Calculated properties

| Crystal | Space group | Case | Method | Remark | Result |
|---|---|---|---|---|---|
| B2H6 adsorbed on the clean m-ZrO2(-111) surface | - | 0.75 intact molecules per nm² | r²SCAN+rVV10 | not checked against measurements; at best metastable, as a reacted form is lower in r2SCAN+rVV10 | adsorption energy (negative if bound) -0.58 eV |
| the gas-phase reaction La(nPr)3 → LaH(nPr)2 + propene | - | - | r²SCAN-D4//PBE0-D3(BJ) | not checked against measurements | reaction enthalpy at 298 K 118.2 kJ mol⁻¹ |
| a-InGaZnO4 at a low density of 5.53 g/cm³ | - | Ga atom (bonded to 4 O at 1.81 to 1.91 Å), quenched, defect-free, sample ID 6 | r²SCAN with semicore states | such values missed their lab check; a learned potential made the glass | ⁷¹Ga quadrupole coupling C_Q (eQV_zz/h) 15.4 MHz |
| the gas-phase reaction BCl2(OSiMe3) → BCl2 + OSiMe3 | - | - | a collision-limit estimate on PBE0-D3(BJ) | not checked against measurements | log10 of the upper limit to the high-pressure-limit rate constant (s⁻¹) at 200 °C -47.6; log10 of the upper limit to the high-pressure-limit rate constant (s⁻¹) at 300 °C -35.8; log10 of the upper limit to the high-pressure-limit rate constant (s⁻¹) at 400 °C -27.5 |
| θ-CuAl2 (101)[010] STGB containing S substituted for Cu | - | GB solute coverage = 4.34 atoms nm⁻² | r²SCAN + Landauer transport | this method missed its lab check on pure metals' clean boundaries; a lower structure of the clean boundary exists; the solute changed the boundary's structure; may not be converged | solute-induced increase in specific grain boundary resistance 0.948 fΩ m²; resistance–area product (RA) 1.62 fΩ m²; electron reflection coefficient R (mean) 61.2 %; ballistic Landauer conductance per unit area 0.3789 ×10¹⁵ S/m² |
| Mo(C6H6)2 adsorbed on hydroxylated monoclinic HfO2(-111) with 2.3 × 10¹⁴ terminal and 2.3 × 10¹⁴ bridging OH per cm² | - | 0.76 intact molecules per nm² | r²SCAN+rVV10 | - | shortest bond from adsorbate C to surface Hf 2.93 Å; largest change in Mo-C bond length on adsorption -0.023 Å; largest C-C bond length change upon adsorption 0.010 Å |
| gaseous HfEt(NMe2)3 | - | name: tris(dimethylamido)(ethyl)hafnium | ωB97M-V//ωB97X-D3(BJ) | not checked against measurements; the ion is at best metastable | EA_adiab -0.71 eV; vertical detachment energy of the anion 0.29 eV |
| intermediate of the gas-phase ligand exchange Mo(CH2CHCH2)Cp(CO)2 + AlCl3 → MoCpCl(CO)2 + Al(CH2CHCH2)Cl2 | - | spin multiplicity 1, containing both the breaking and the forming bonds | ωB97X-D3(BJ) | - | d(Mo–C) for the bond broken by the reaction 2.33 Å; Mo-C Mayer bond order (bond broken by the reaction) 1.29; d(Al–Cl) for the bond broken by the reaction 2.26 Å; Al-Cl Mayer bond order (bond broken by the reaction) 0.65; Mo–Cl separation for the bond created by the reaction 2.54 Å; Mayer bond order of the new Mo–Cl bond made by the reaction 0.64 |
| zinc blende AlAs | - | Ar at an interstitial site (Ar_i) | r²SCAN | - | argon Bader net charge at a total defect charge of 0 -0.25 e |
| clean Co(0001) surface | - | S atom (in C4H4S; bonded to C, and to 2 Co of the surface) of reacted thiophene (rearranged), areal coverage of 1.19 per square nanometer | r²SCAN ΔSCF on r²SCAN+rVV10 geometries | its lab check passed, but had no case like this; other products may be lower | S 2p3/2 binding energy (referenced to the Fermi level, calibrated to one measured line) 162.21 eV |
| gaseous H2O | - | name: water | binary-encounter-Bethe (BEB) theory on Hartree-Fock orbitals with an ωB97M-V threshold | not checked against measurements | Maxwellian electron-impact ionization rate coefficient at Te = 2 eV 1.6e-17 m³/s; Maxwellian electron-impact ionization rate coefficient at Te = 3 eV 2e-16 m³/s; Maxwellian electron-impact ionization rate coefficient at Te = 5 eV 1.8e-15 m³/s; Maxwellian electron-impact ionization rate coefficient at Te = 10 eV 1.2e-14 m³/s |
| clean Cu(111) surface | - | reaction Ru(EtCp)2 → C14H17Ru* + H* (by C-H scission; Ru(EtCp)2 = bis(ethylcyclopentadienyl)ruthenium) at a full inhibitor layer of pyrrole (bound by pyrrole → C4H4N* + ½ H2; 4.0 per nm²), 1.48 nm² surface unit cell, gas-phase pressure of 10 Pa | transition-state theory on optB88-vdW//r²SCAN+rVV10 | not checked against measurements; with estimated vibrations | Arrhenius activation energy referenced to the adsorbed state at 250 °C 1.73 eV; base-10 logarithm of the unimolecular rate constant from the adsorbed state in s⁻¹ at 250 °C -2.8; log10 of the reactive sticking probability at 250 °C -10.1 |
| gas-phase reaction MoHCl4 → MoCl3 + HCl | - | - | ωB97M-V//PBE0-D3(BJ) | not checked against measurements; unsure, as CCSD(T) disagrees; spin-contaminated; the products need a change of spin | enthalpy of activation at 298 K (one step) 82.2 kJ mol⁻¹; single-step Gibbs free energy barrier at 298 K and 1 bar 76 kJ mol⁻¹; single-step Gibbs free energy barrier at 500 K and 1 bar 73 kJ mol⁻¹; single-step Gibbs free energy barrier at 700 K and 1 bar 70 kJ mol⁻¹ |
| reaction Ru(cyclo[CH2CHCHCHCHCH])* → Ru* + cyclo[CH2CHCHCHCHCH]* on Ru(0001) precovered with 9.8 O per nm² | - | surface cell area 1.02 nm² | rev-vdW-DF2 | the barrier may be too high, as the path starts above the reactants' lowest state; the layer rearranges into a higher form than its reference, and a lower one may exist; DFT didn't follow the whole path | r(Ru···C) of the scissile bond in the transition structure 2.08 Å; rigid-slab imaginary frequency at the first-order saddle point, given as a positive number 120 1/cm; transition-state net Bader charge of the adsorbate 0.61 e; E_ZPE(TS) − E_ZPE(IS) -0.05 eV |
| NO adsorbed on bare Ta(110) | - | coverage 0.81 per nm², reacted: split into N (on Ta) and O (on Ta), 1 N-O bond opened | vdW-DF2 | the same calculation in r2SCAN+rVV10 missed its lab check; other products may be lower | ΔE_ads, reactive, from the gas phase (exothermic < 0) -8.69 eV |
| 4H-SiC | P63mc | Pt at an interstitial site (Pt_i), total magnetic moment 1 μB for q = +1 and 0 μB for q = 0 | r²SCAN | - | configuration-coordinate difference ΔQ between the q = +1 and q = 0 equilibrium geometries 1.74 amu^½ Å; ΔR_max between charge states +1 and 0 0.14 Å |
| phosphosilicate glass (PSG) with P:Si = 1:8 (Si32P4O74 model) | - | reaction Si-O + H2 → Si-H + H-O of one molecule with one Si-O bond, single reaction site picked for a low TS: breaking bond 1.63 Å, first shell of attacked Si 4 O, first shell of leaving O 2 Si, angle at leaving atom 132° | r²SCAN+rVV10 | this method missed its lab check on reaction energies; the glass is a bond-switching model | Gibbs free energy of reaction at 25 °C with each gas at 1 bar 1.33 eV; Gibbs free energy of reaction at 400 °C with each gas at 1 bar 1.78 eV; Gibbs free energy of reaction at 900 °C with each gas at 1 bar 2.37 eV |
| the reaction AlH(CH3)2* → AlH(CH3)* + CH3* on Al/Sc-terminated Al3Sc(111) precovered with 16.4 Al per nm² | - | 1.16 nm² cell | RPBE//rev-vdW-DF2 | the surface itself rearranges; the layer rearranges into a lower form than its reference; an adsorbed state may be short-lived; counts from the reactant's rearranged layer | activation barrier relative to the adsorbed reactant 0.61 eV |
| non-crystalline In–Ga–Zn oxide with [In]:[Ga]:[Zn] = 2:1:1 | - | Zn atom (bonded to 4 O; 3.49 Å from the defect) at an O vacancy holding one H (charge +1; as H on metal; the missing O was bonded to 2 In and 2 Zn; nearest metals Zn at 1.8 Å, Zn at 2.0 Å, In at 2.3 Å, In at 2.6 Å and Ga at 3.4 Å) | r²SCAN | such values missed their lab check; a learned potential made the glass | nuclear quadrupole coupling constant C_Q of ⁶⁷Zn 12.5 MHz; quadrupolar asymmetry parameter ηQ 0.55 |
| the reaction SiH4* + Cl* → SiH3* + HCl* on Si/Ti-terminated Ti5Si3(0001) | - | - | harmonic transition-state theory on r²SCAN+rVV10//rev-vdW-DF2 | the same calculation in rev-vdW-DF2 missed its lab check on barriers; run without spin, with rev-vdW-DF2's change with spin added; the program warned about an electronic state | log10 of the forward rate constant in site⁻¹ s⁻¹ at 200 °C and unit coverages -20.6; log10 of the forward rate constant in site⁻¹ s⁻¹ at 300 °C and unit coverages -14.5; log10 of the forward rate constant in site⁻¹ s⁻¹ at 400 °C and unit coverages -10.1; log10 of the backward rate constant in site⁻¹ s⁻¹ at 300 °C and unit coverages 8.5 |
| alpha-quartz SiO2 | P3221 | Al–H complex (Al_Si–H_i), charge +1, spin 1/2, about C1 symmetry, nucleus: O with 1 Si at 1.67 Å and 1 Al at 1.76 Å, with the most spin | DD-PBE0 on HSE06 geometries | HSE06, which gave the structure, may spread the hole too far | ¹⁷O A_iso -58.3 MHz; anisotropic part b of the ¹⁷O hyperfine interaction (A∥ = a_iso + 2b) -120 MHz; electric quadrupole interaction constant eQV_zz/h of O-17 -13.1 MHz; integrated spin magnetization in the atom's Voronoi volume 0.776 electrons |
| diamond cubic Si | Fd-3m | vanadium at an interstitial site, charge +1, spin 2, about D2d symmetry, nucleus: Si with 4 Si at 2.35 to 2.36 Å, 5.95 Å from the atom with the most spin, mean of 8 alike | PBEsol on HSE06 geometries | the ground state is unsure; not a gapped ground state in this method; the isotropic part lacks core polarization | ²⁹Si Fermi contact term -3.43 MHz; b(²⁹Si) (A∥ = a + 2b) -0.20 MHz |
| gas-phase reaction CoCp(CO)(NCMe) → CoCp(NCMe) + CO | - | NCMe: acetonitrile | CCSD(T)//PBE0-D3(BJ) | a ground state's spin is unsure; a large T1 diagnostic | DH_298 (bond dissociation enthalpy) 154.0 kJ mol⁻¹ |
| polar orthorhombic (Pca21) ZrO2 with Y on 12.5% of the cation sites and compensating vacancies on 3.12% of the O sites, with the dopants filling adjacent cation planes in turn, normal to the polar phase's a axis | - | stress-free, Zr28Y4O62 cell, uniform polarization reversal through the tetragonal structure | DFT-LDA | not checked against measurements; the polar phase is strongly distorted; includes an atom's hop to another site | ferroelectric switching energy barrier 6.8 meV per formula unit; energy difference between the reversed and initial states at fixed dopant positions 0.0 meV per formula unit |
| (0001)-oriented β-Si3N4 with 6.0 NH2 and 6.0 NH surface species per nm² | - | band of the rock of NH2 bonded to Si (mixed with the bend of NH bonded to two Si; 7 modes per cell) at the reacting site before the step N-MoF5* + NH3 → N-MoF4(NH2)* + HF (earlier: MoF6 binds at N-H and loses F as HF; one surface proton had also moved), cell area 1.5 nm² | r²SCAN+rVV10 | less sure, as it couples to atoms that were held | proportion of the band due to the named motion 73 % |
| CCN* dissociation into CN* and C* on the Al-terminated γ-TiAl(110) surface | - | - | harmonic transition-state theory on RPBE//rev-vdW-DF2 | - | log10 of the forward rate constant in s⁻¹ at 200 °C 1.0; log10 of the forward rate constant in s⁻¹ at 300 °C 3.1; log10 of the forward rate constant in s⁻¹ at 400 °C 4.7; log10 of the backward rate constant in site⁻¹ s⁻¹ at 300 °C and unit coverages 4.8 |
| hexagonal GaN | P63mc | Be replacing Ga at the I1 fault, (0001) plane,, charge state -1 | PBEsol on r²SCAN geometries | not checked against measurements | dopant segregation energy at the site closest to the fault plane, taken from the side of the polar fault with the lower dopant energy, negative values meaning segregation is favored 0.077 eV; minimum segregation energy over sites near the planar fault, for the side of the polar fault on which the defect has the lower energy, negative if bound to the fault 0.003 eV |
| cubic CoSi2 | Fm-3m | P randomly substituted for Si, 2.9 defects per 100 lattice sites, i.e. 4% of the Si sublattice | r²SCAN on PBEsol geometries | - | approx. Co share of PDOS(EF) 78 %; approx. Si share of PDOS(EF) 21 %; approx. P share of PDOS(EF) 1 % |
| hydrogen abstraction from H2O* by acac*, yielding OH* and Hacac*, on Mo(111) | - | Hacac: acetylacetone (enol), acac: acetylacetonate | rev-vdW-DF2 | this method missed its lab check | E_act vs. separately adsorbed reactants 0.15 eV |
| amorphous Al2O3 with 7.2 OH/nm² | - | Mo(CO)6 adsorbed on a full inhibitor layer of ethanethiol (bound by EtSH + OH* → C2H5S* + H2O; 4.5 per nm²), less one molecule per cell,, 1.11 nm² supercell | r²SCAN+rVV10 | not checked against measurements; one patch of a glass that a learned potential made; the slab has a lower form | energy of molecular adsorption, with negative values meaning bound -0.69 eV |
| non-crystalline In–Ga–Zn oxide with [In]:[Ga]:[Zn] = 1:1:4 | - | O atom (bonded to 3 Zn at 1.87 to 1.94 Å), quenched, defect-free, sample ID 2 | r²SCAN with semicore states | such values missed their lab check; a learned potential made the glass | oxygen-17 quadrupolar coupling C_Q 4.26 MHz |
| gas-phase reaction SiH3(NEt2) + NH3 → SiH2(NH2)(NEt2) + H2 | - | - | transition-state theory on PBE0-D3(BJ) | not checked against measurements; the barrier from the reactants' complex may be much higher | log10 of the rate per molecule in s⁻¹ at a co-reactant partial pressure of 100 Pa and 200 °C -12.8; log10 of the rate per molecule in s⁻¹ at a co-reactant partial pressure of 100 Pa and 300 °C -10.2; log10 of the rate per molecule in s⁻¹ at a co-reactant partial pressure of 100 Pa and 400 °C -8.4 |